r²SCAN+rVV10 predicts that YCeTe6 in #38 has a number of electrons in occupied 5d states per Ce atom of 2.1, a number of electrons in occupied 4f states per Ce atom of 1.1, a DOS-weighted average of E − EF over occupied Ce 4f states of -0.46 eV, a number of electrons in occupied 4d states per Y atom of 2.0, a number of electrons in occupied 5s states per Te atom of 1.8 and a DOS-weighted average of E − EF over occupied Te 5s states of -11.15 eV. DFT (r2SCAN) predicts that Ba2PtAu3Sn4 in P-4m2 has a number of electrons in occupied 5p states per Ba atom of 6.0, a DOS-weighted average of E − EF over occupied Ba 5p states of -13.70 eV, a number of electrons in occupied 5d states per Pt atom of 9.2, a DOS-weighted average of E − EF over occupied Pt 5d states of -2.99 eV, a number of electrons in occupied 5d states per Au atom of 9.7 and a DOS-weighted average of E − EF over occupied Au 5d states of -4.96 eV. DFT (r2SCAN) gives HgBiF5 in #15 a number of electrons in occupied 6s states per Bi atom of 1.9, a VBM-referenced center of mass of the occupied Bi 6s partial DOS of -7.13 eV, a number of electrons in occupied 6p states per Bi atom of 1.0, a VBM-referenced center of mass of the occupied Bi 6p partial DOS of -3.49 eV, a number of electrons in occupied 5d states per Hg atom of 9.9 and a VBM-referenced center of mass of the occupied Hg 5d partial DOS of -3.93 eV. r²SCAN+rVV10 gives AuMgKTe2 in #67 a number of electrons in occupied 3p states per K atom of 6.0, a VBM-referenced center of mass of the occupied K 3p partial DOS of -14.16 eV, a number of electrons in occupied 5d states per Au atom of 9.8, a VBM-referenced center of mass of the occupied Au 5d partial DOS of -3.00 eV, a number of electrons in occupied 5s states per Te atom of 1.9 and a VBM-referenced center of mass of the occupied Te 5s partial DOS of -10.50 eV. DFT (r2SCAN) gives Zr4NS in #109 a number of electrons in occupied 4d states per Zr atom of 2.9, a DOS-weighted average of E − EF over occupied Zr 4d states of -2.27 eV, a number of electrons in occupied 2p states per N atom of 4.1, a DOS-weighted average of E − EF over occupied N 2p states of -5.03 eV, a number of electrons in occupied 3p states per S atom of 4.3 and a DOS-weighted average of E − EF over occupied S 3p states of -6.27 eV. DFT (r2SCAN) gives Ti5Si2P in #140 a number of electrons in occupied 3d states per Ti atom of 3.0, a DOS-weighted average of E − EF over occupied Ti 3d states of -1.45 eV, a number of electrons in occupied 3p states per Si atom of 3.1, a DOS-weighted average of E − EF over occupied Si 3p states of -3.21 eV, a number of electrons in occupied 3p states per P atom of 3.9 and a DOS-weighted average of E − EF over occupied P 3p states of -3.95 eV. DFT (r2SCAN) gives TiLuO3Cl in #12 a number of electrons in occupied 5d states per Lu atom of 1.2, a VBM-referenced center of mass of the occupied Lu 5d partial DOS of -2.42 eV, a number of electrons in occupied 4f states per Lu atom of 14, a VBM-referenced center of mass of the occupied Lu 4f partial DOS of -1.82 eV, a number of electrons in occupied 3d states per Ti atom of 1.9 and a VBM-referenced center of mass of the occupied Ti 3d partial DOS of -2.92 eV. DFT (r2SCAN) gives BiAuAg6 in #187 a number of electrons in occupied 4d states per Ag atom of 9.9, a DOS-weighted average of E − EF over occupied Ag 4d states of -4.84 eV, a number of electrons in occupied 5d states per Au atom of 9.8, a DOS-weighted average of E − EF over occupied Au 5d states of -4.11 eV, a number of electrons in occupied 6s states per Bi atom of 1.9 and a DOS-weighted average of E − EF over occupied Bi 6s states of -11.25 eV. DFT (r2SCAN) gives KTaB2O6 in Pmn21 a number of electrons in occupied 2p states per O atom of 4.9 and a VBM-referenced center of mass of the occupied O 2p partial DOS of -2.68 eV. r²SCAN+rVV10 predicts that C10H22N4O8 in #1 has a number of electrons in occupied 2p states per N atom of 4.0 and a VBM-referenced center of mass of the occupied N 2p partial DOS of -5.32 eV. r²SCAN+rVV10 predicts that C5H5AgClN3O3 in #18 has a number of electrons in occupied 2p states per N atom of 3.2, a VBM-referenced center of mass of the occupied N 2p partial DOS of -6.39 eV, a number of electrons in occupied 1s states per H atom of 0.6, a VBM-referenced center of mass of the occupied H 1s partial DOS of -6.98 eV, a number of electrons in occupied 3p states per Cl atom of 5.0 and a VBM-referenced center of mass of the occupied Cl 3p partial DOS of -4.11 eV. DFT (r2SCAN) predicts that Mo3Ba2As3 in #187 has a number of electrons in occupied 4p states per As atom of 4.3 and a DOS-weighted average of E − EF over occupied As 4p states of -2.97 eV.